Computed values

Sc2Pt5Ga (Pbam, orthorhombic)
functional: r2SCAN
E_form: -1.11 eV/atom